Calculated properties

compound, system, theory, remark, result
inward diffusion of Si at the Al-terminated Al3Ti(110) surface, "1.4 Si atoms/nm², from its most stable site on the surface to that up to 2.15 Å deep", r²SCAN+rVV10 on rescaled rev-vdW-DF2 geometries, "not checked against measurements; metastable, as a structure with a displaced host atom lies lower; a lower minimum on the outer side makes the barrier from there higher; the saddle leads to a state with a displaced host atom", overall activation energy (no ZPE) 1.70 eV
amorphous InGaO_x (In/Ga = 1/5), "Ga atom (bonded to 4 O; 3.33 Å from the defect) at interstitial H (charge -1; as a hydroxyl; nearest metals In at 2.5 Å, Ga at 2.6 Å, Ga at 2.6 Å, In at 3.0 Å and Ga at 3.2 Å)", DFT (r2SCAN), "such values missed their lab check; a learned potential made the glass; metals trap two of the electrons, and in HSE06 such forms are almost never as stable as charge +1", ⁷¹Ga C_Q -20.4 MHz; quadrupole asymmetry parameter η 0.61
ferroelectric orthorhombic HfO2, "hafnium-site silicon neighboring hafnium-site titanium, charge +1, spin 1/2, about C1 symmetry, nucleus: Hf with 7 O at 2.00 to 2.47 Å, 2.47 Å from the atom with the most spin", hybrid DFT (HSE06), "a lower, rearranged state exists; the electron may be partly the host's own", spin density integrated over the atom's Voronoi cell -0.005 electrons; atomic d spin population ρd (PAW sphere) -0.004 electrons
polar orthorhombic (Pca21) Hf0.5Zr0.5O2, "epitaxially strained to the (101) plane of the polar phase at -1% biaxial strain, in its own lowest-energy orientation, single Hf16Zr16O64 SQS", HSE06 on r²SCAN+rVV10 geometries, not checked against measurements, ΔE relative to the polar Pca2_1 film 0.0 meV per formula unit
"third transition state in the aqueous cleavage of the Si-Si bond of SiF-Si at a corner of a ten-atom cage cut from silicon and capped with H, as on a (111) face (a cluster model of silicon) by acid hydrolysis with H3O⁺", "3 further explicit waters, etchant at 1 mol/L, associative path; at this point: 2 H transfers", B3LYP-D4/C-PCM, -, r(Si–Si_leaving) 4.110 Å; imaginary frequency (absolute value) 275 cm⁻¹
adsorbate-free Mo (110) facet, "F atom (in C4F4; bonded to C, and to Mo of the surface; one of 2 alike) of reacted hexafluorobutadiene (split into C4F4 (on Mo) and 2 × F (on Mo)), θ = 0.89 nm⁻²", PBEsol ΔSCF on r²SCAN+rVV10 geometries, not checked against measurements; other products may be lower, "ΔEB(F 1s) + Φ(adsorbate-free surface), relative to gaseous C4F6 F bonded to C at 1.31 Å -4.71 eV"
SrF2(111) slab, "reaction Sr(CF3COO)2* → Sr vacancy + Sr(CF3COO)2(g) at a top Sr atom (originally bonded to 7 F), 1.29 nm² surface cell", HSE06-D3(BJ)//r²SCAN+rVV10, not checked against measurements, energy cost of releasing the etch product from the surface into the gas phase 5.89 eV
amorphous InGaZnO4 with 6.9 OH per nm², "reaction O-H* + Hf(NMe2)4 → O-Hf(NMe2)3* + HNMe2 (first ligand exchange), 1.16 nm² cell", rev-vdW-DF2//r²SCAN+rVV10, "r2SCAN+rVV10 missed its lab check on barriers; a barrierless path may exist; a higher saddle may lie on the way; a lower path may exist; one patch of a glass that a learned potential made; the path ends above the lowest product, and the step's own rise may be far lower", "overall barrier height, largest energy difference between any state and a later, higher one, counting desorption 0.81 eV"